First-principles data

| compound | symmetry | case | theory | result | experiment |
|---|---|---|---|---|---|
| SrLi2S2 | P-3m1 | - | r2SCAN+rVV10 | density ρ 2.729 g/cm3; mean nearest-neighbour (NN) spacing 2.542 angstrom; lattice parameter along the a axis 4.126 angstrom; c-axis lattice parameter 6.834 angstrom; average distance from the Li site to its first coordination shell 2.433 angstrom | - |
| Sb2O2Se | P2_1/m | - | r2SCAN+D3(BJ) | density ρ 5.171 g/cm3; mean nearest-neighbour (NN) spacing 2.108 angstrom; lattice parameter along the a axis 5.643 angstrom; lattice parameter b 3.543 angstrom; c-axis lattice parameter 11.39 angstrom; conventional unit cell angle β 90.67 deg | - |
| KAgC2 | P4/mmm | - | r²SCAN | density ρ 2.965 g/cm3; mean nearest-neighbour (NN) spacing 1.895 angstrom; mean nearest-neighbour (NN) distance of potassium for a coordination number of 8 3.070 angstrom | - |
| hcp elemental silver | P6_3/mmc | (11-20) in-plane biaxial strain of +1% | r²SCAN | density ρ 10.24 g/cm3; mean nearest-neighbour (NN) spacing 2.860 angstrom; shortest center-to-vertex distance in the Ag coordination polyhedron 2.860 angstrom; longest Ag–X distance (X = first-shell neighbor) 2.943 angstrom; (11-20) out-of-plane strain -0.908 % | unstrained Ag (phase not stated): density 10.5 g/cm³ (293 K, cubic) |
| ZrTaSnTe6 | P3m1 | - | r2SCAN+D3(BJ) | density ρ 7.073 g/cm3; mean nearest-neighbour (NN) spacing 2.877 angstrom; lattice parameter along the a axis 3.936 angstrom; c-axis lattice parameter 20.24 angstrom; avg. NN distance at the Te site (3 neighbors) 2.878 angstrom | - |
| Bi2Sc2AlN5 | R3m | - | r²SCAN | density ρ 7.854 g/cm3; mean nearest-neighbour (NN) spacing 2.273 angstrom; lattice parameter along the a axis 3.267 angstrom; c-axis lattice parameter 41.51 angstrom; avg. NN distance at the Bi site (6 neighbors) 2.515 angstrom | - |
| CaPb4Se4S | I4/m | - | r²SCAN | density ρ 7.126 g/cm3; mean nearest-neighbour (NN) spacing 2.970 angstrom; lattice parameter along the a axis 9.637 angstrom; c-axis lattice parameter 6.106 angstrom; mean nearest-neighbour (NN) distance of sulfur for a coordination number of 6 3.004 angstrom; mean nearest-neighbour (NN) distance of selenium for a coordination number of 6 3.062 angstrom | - |
| ScAsSSe3 | P1 | - | GGA-PBEsol | density ρ 4.326 g/cm3; mean nearest-neighbour (NN) spacing 2.316 angstrom; lattice parameter along the a axis 5.511 angstrom; lattice parameter b 5.655 angstrom; c-axis lattice parameter 6.041 angstrom; avg. NN distance at the Sc site (4 neighbors) 2.653 angstrom | - |
| Ag4Ge2S4TeSe | Cm | - | HSE | density ρ 5.104 g/cm3; mean nearest-neighbour (NN) spacing 2.365 angstrom; lattice parameter along the a axis 7.221 angstrom; lattice parameter b 12.07 angstrom; c-axis lattice parameter 6.809 angstrom; conventional unit cell angle β 91.34 deg | - |
| Cu6Ga2N | Fm-3m | - | r²SCAN | density ρ 8.180 g/cm3; mean nearest-neighbour (NN) spacing 2.137 angstrom; lattice parameter along the a axis 7.572 angstrom; average distance from the Cu site to its first coordination shell 1.983 angstrom | - |
| Cu2Al2Te3Se | C2 | - | HSE | density ρ 5.102 g/cm3; mean nearest-neighbour (NN) spacing 2.506 angstrom; lattice parameter along the a axis 13.13 angstrom; lattice parameter b 5.970 angstrom; c-axis lattice parameter 5.961 angstrom; conventional unit cell angle β 116.4 deg | - |
| Sr3NiO4 | R-3c | - | HSE | density ρ 5.161 g/cm3; mean nearest-neighbour (NN) spacing 2.182 angstrom; lattice parameter along the a axis 7.462 angstrom; c-axis lattice parameter 15.43 angstrom; mean nearest-neighbour (NN) distance of strontium for a coordination number of 7 2.632 angstrom | - |
| Pt4AsP6N | P1 | - | r²SCAN | density ρ 9.519 g/cm3; mean nearest-neighbour (NN) spacing 2.158 angstrom; lattice parameter along the a axis 5.683 angstrom; lattice parameter b 5.691 angstrom; c-axis lattice parameter 5.691 angstrom; mean nearest-neighbour distance of N 1.682 angstrom | - |
| ZrAg5 | P4/mmm | - | r²SCAN | density ρ 9.650 g/cm3; mean nearest-neighbour (NN) spacing 2.899 angstrom; mean nearest-neighbour (NN) distance of zirconium for a coordination number of 12 3.014 angstrom | - |
| BaLa3Pd | Pm-3m | - | r²SCAN | density ρ 5.316 g/cm3; mean nearest-neighbour (NN) spacing 3.199 angstrom; lattice parameter along the a axis 5.909 angstrom; avg. NN distance at the La site (2 neighbors) 2.954 angstrom | - |
| TaW2ReP4 | C2 | - | r²SCAN | density ρ 12.19 g/cm3; mean nearest-neighbour (NN) spacing 2.445 angstrom; lattice parameter along the a axis 7.179 angstrom; lattice parameter b 5.629 angstrom; c-axis lattice parameter 6.498 angstrom; conventional unit cell angle β 117.0 deg | - |